DFT results

- Zn₂PdBa (R3m): PBEsol average volume per atom 24 A^3/atom
- Ga₃InPAs₃ (Pmm2): vdW-DF3-opt1 ΔHf -0.3 eV per atom
- AlCuTi (P4/nmm): r2SCAN intrinsic resistivity at 300 K 35 uOhm cm
- Ca₆Se₃TeS₂ (C2/m): PET-OMAD-S (machine-learned potential) lowest zone-center optical phonon frequency (negative if imaginary) 67.31 1/cm
- MoTi₅Sb₂ (P-4m2): r2SCAN (remark: doubtful) intrinsic resistivity at 300 K 138 uOhm cm
- Lu₃K₃Se₂S₄ (C2/m): PBEsol bulk modulus K 45 GPa
- Fe₃Ge (Pm-3m): PBEsol (remark: without LO-TO splitting) highest optical phonon frequency at Γ 287 1/cm
- LiFeF6 (R-3), +3.6% shear strain between [0001] and [11-20]: PBEsol lowest zone-center optical phonon frequency (negative if imaginary) 79.27 1/cm
- Zn₂HgCdS₄ (P-42m): SG4 theoretical minimum direct band gap 0.955 eV
- GaInZn₄O₇ (P6₃/mmc), -1.2% biaxial strain in the (11-20) plane: r2SCAN ΔE vs. the undeformed cell 2.411 meV per atom, mean in-plane stress (negative in compression) -2.702 GPa
- PdPt₂ (I4/mmm): PBEsol average volume per atom 15 A^3/atom
- Al₄AsS₃ (I4/mmm): HSEsol (remark: without LO-TO splitting) highest optical phonon frequency at Γ 295 1/cm
- Nb3Rh (P4/mmm): PBEsol theoretical bandgap 0.0 eV [experiment: Nb3Rh (A15, Pm-3n): band gap = 0 eV (a metal, no gap)]
- Al₃AgTi₂ (Cmmm), +1.5% biaxial strain in the (010) plane: PET-OMat-S (machine-learned potential) ΔE vs. the undeformed cell 4.139 meV per atom, mean in-plane stress (negative in compression) 2.503 GPa
- Au₂RbCs₃HCl (Pm): HISS average electron effective mass 0.55 m0
- Sn₂ZnBeN₄ (I-4): PET-MAD-S 1.6+D3(BJ) (machine-learned potential) Hill shear modulus 83.62 GPa, Hill Young's modulus EH 213.6 GPa, elastic stiffness c11 216.9 GPa, elastic stiffness c12 129.4 GPa, elastic stiffness c13 127.2 GPa, elastic stiffness c33 239.8 GPa